With PET-MAD-S 1.6 (machine-learned potential), we obtain for hexagonal diamond Si in P63/mmc (+3% shear strain between [1-100] and [0001]) a wavenumber of the lowest-lying optical phonon at the Brillouin zone centre (negative if imaginary) of 120.7 cm^-1.

With DFT (r2SCAN), we obtain for ZnLuGaSe2STe in P1, #1 a wavenumber of the lowest-lying optical phonon at the Brillouin zone centre (negative if imaginary) of 44.89 cm^-1, a mean electronic dielectric constant ε∞ of 6.297 and a polarization-averaged long-wavelength refractive index of 2.509.

With DFT (PBEsol), we obtain for KRhTe2 in P-3m1, #164 a wavenumber of the lowest-lying optical phonon at the Brillouin zone centre (negative if imaginary) of 89.44 cm^-1.

Calculations on YAuSTe in R-3m with DFT (r2SCAN) yield a wavenumber of the lowest-lying optical phonon at the Brillouin zone centre (negative if imaginary) of -48.42 cm^-1.

With optB88-vdW, we obtain for InSn in P4/mmm (at 3 GPa) a wavenumber of the lowest-lying optical phonon at the Brillouin zone centre (negative if imaginary) of 21.07 cm^-1.

With DFT (PBEsol), we obtain for A-La2O3 (under +5.4% shear between [1-100] and [0001]) a wavenumber of the lowest-lying optical phonon at the Brillouin zone centre (negative if imaginary) of 103.4 cm^-1.

With PET-OMat-S (machine-learned potential), we obtain for ScYN2 in P4mm, #99 a wavenumber of the lowest-lying optical phonon at the Brillouin zone centre (negative if imaginary) of 34.79 cm^-1.

With rigid-ion Morse (force field), we obtain for perovskite GdScO3 (+2% [100] uniaxial strain) a wavenumber of the lowest-lying optical phonon at the Brillouin zone centre (negative if imaginary) of 64.97 cm^-1.

Calculations on alpha-ZrCr2 with DFT (PBEsol) yield a wavenumber of the lowest-lying optical phonon at the Brillouin zone centre (negative if imaginary) of 189.4 cm^-1.

With DFT (r2SCAN), we obtain for CaPdAu6 in I4/mmm, #139 a wavenumber of the lowest-lying optical phonon at the Brillouin zone centre (negative if imaginary) of 47.10 cm^-1.

With DFT (PBEsol), we obtain for SrAu2GeS2Se2 in C2, #5 (at the lattice parameters of SrAg2GeS2Se2) a wavenumber of the lowest-lying optical phonon at the Brillouin zone centre (negative if imaginary) of 12.88 cm^-1.

With PET-OMat-S (machine-learned potential), we obtain for MgSnSbBi in R3m, #160 a wavenumber of the lowest-lying optical phonon at the Brillouin zone centre (negative if imaginary) of 19.95 cm^-1.

Calculations on LaSc5O9 in Cm, #8 (-2.4% [010] uniaxial strain) with DFT (r2SCAN) yield a wavenumber of the lowest-lying optical phonon at the Brillouin zone centre (negative if imaginary) of 99.01 cm^-1, a mean electronic dielectric constant ε∞ of 4.626 and a polarization-averaged long-wavelength refractive index of 2.151.

Calculations on BaPdLi2 in R-3m with DFT (r2SCAN) yield a wavenumber of the lowest-lying optical phonon at the Brillouin zone centre (negative if imaginary) of -34.36 cm^-1.

Calculations on Ca2IrNi in R3m, #160 (at the lattice parameters of Sr2IrNi) with r2SCAN+D3(BJ) yield a wavenumber of the lowest-lying optical phonon at the Brillouin zone centre (negative if imaginary) of 121.4 cm^-1.

Calculations on LaZnAl in Imm2 (+2% biaxial strain in the (001) plane, other dimensions held) with SevenNet-0 (machine-learned potential) yield a wavenumber of the lowest-lying optical phonon at the Brillouin zone centre (negative if imaginary) of 41.74 cm^-1.